Calculated properties

At the optB88-vdW//r2SCAN+rVV10 level, the reaction [CHO2]* + MoCl5 → Cl* + [CHO2]MoCl4 at a full inhibitor layer of HCOOH (bound by HCOOH + NH2* → CHO2* + NH3; 4.3 per nm²) on amorphous Si3N4 with 4.3 NH2 and 4.3 NH per nm² (1.16 nm² cell) (remark: not checked against measurements; its edge-sharing tetrahedra may be unusually reactive; one patch of a glass that a learned potential made; the slab has a lower form) shows a transition-state energy (relative to the separated reactants) of 1.03 eV, an activation barrier (from the adsorbed state) of 2.17 eV, a reaction energy (from the separated reactants to the adsorbed products) of -0.78 eV and a reaction energy (from the separated reactants to the separated products) of 0.41 eV.
At the HSE06 on r2SCAN+rVV10 geometries level, perovskite-phase BaTiO3 (SG R3m, σ_ij = 0) (remark: not checked against measurements) shows a calculated band gap of 3.87 eV.
According to r2SCAN, interfacial B in the Ru(0001)/β-Si3N4(0001) coincidence-lattice supercell (ground-state interstitial site, one solute per 1.58 nm² of interface, 25:3 surface-cell match, rotation angle 30°, Si3N4 under 2.6% and 2.6% in-plane strain) (remark: not checked against measurements; an idealized interface, with no sites tried inside the Si3N4) has a segregation energy from an interstitial site in bulk Ru (negative if bound) of -1.84 eV.
At the r2SCAN+rVV10 level, single Rh atom on free-standing monolayer 1H-MoTe2 with a single Mo vacancy (remark: not checked against measurements; leaving the opening costs more) shows a barrier to pass through the sheet from its deepest site of 4.30 eV.
According to one-shot HSE06 on r2SCAN+rVV10 orbitals and geometries, a free-standing (001) film of 6 cation layers cut from tetragonal (P42/nmc) Hf0.5Zr0.5O2 (indexed on a 3.6 × 3.6 × 5.2 Å cell, Hf and Zr in alternate planes, at -3% biaxial strain, bare) (remark: this method missed its lab check; the k-mesh can miss a band edge) has an ionisation energy (from the bulk band edge, mean of both faces) of 8.91 eV.
According to RPBE//rev-vdW-DF2, the reaction W(OH)* → WO* + H* on W(110) (remark: this method puts whole depositions too far uphill) has a reaction energy (each species adsorbed separately) of -0.38 eV.
According to ωB97X-D3(BJ), the post-reactive complex for MoF6 + Zn(C2H5)2 → Mo(C2H5)F5 + Zn(C2H5)F (ligand exchange, gas phase) (multiplicity: singlet) has an entropy at 298 K and 1 bar relative to the separated reactants of -175.8 J/(mol K), a F-Zn distance (additional bond between the two reactants) of 2.06 Å, a F-Zn Mayer bond order (additional bond between the two reactants) of 0.23 and a total Hirshfeld charge on the first reactant's atoms of -0.36 e.
At the r2SCAN+rVV10 level, W_3 on single-layer WSe2 (lowest-energy structure found, unreacted with the surface) (remark: this method missed its lab check; rests on an intact structure that is metastable against reacting with the surface) shows a binding energy per atom against isolated adatoms (positive if bound) of 2.36 eV and an energy to detach one atom as an isolated adatom of 4.06 eV.